Computed values

YNi3Mn2 in P6/mmm
functional: MACE-MPA-0 (machine-learned potential)
bulk modulus: 126 GPa

ordered Hf0.5Zr1.5Ga in Fmm2
functional: MACE-MPA-0 (machine-learned potential)
lowest optical phonon at the zone centre (negative if imaginary): 64.89 cm⁻¹